DFT results

Crystal & System & Theory & Remark & Result \\
\hline
AlN(10-10), with one OH on each top Al and one H on each top N & etch step *Al + *NH2 + HCl(g) → *Al-Cl + NH3(g) (HCl turning NH2 into NH3; once the site has reacted with 1 HCl), 0.93 nm² cell & rev-vdW-DF2//r²SCAN+rVV10 & not checked against measurements; other bonds change too; the surface is metastable, as it has a lower form & E(separated products) − E(separated reactants) at the best site found -0.25 eV \\
clean m-ZrO2(-111) & etch step NF3(g) → 2 F (each on 1 Zr) + F (on 2 Zr) + N (on 1 O), which forms NO, with the surface's Zr-O and Zr-O parted, where the NO is held as a cation (NF3 breaking its N-F bond), 1.33 nm² cell & r²SCAN+rVV10 & - & F-N separation at the saddle point (bond broken in the reaction) 1.71 angstrom; lower bound for the TS imaginary mode (magnitude) 177 cm^-1 \\